DFT results

compound, symmetry, system, theory, calculated E_gap [eV], experimental value
Ga4P3As, P-43m, on the lattice of Ga4P3Sb, PBEsol+D3(BJ), 1.05, "GaP0.75As0.25 (alloy, F-43m): band gap 2.12 eV (300 K, indirect, single-crystal epitaxial film, optical measurement)"
MgHg5Se4Te2, P31m, -, HSE06, 0.33, -
Ga2AlBAs4, I-42m, on the lattice of Ga2AlBP4, PBEsol+D3(BJ), 0.73, -
ordered TaAs0.75P1.25, P1, -, SCAN+rVV10, 0.00, -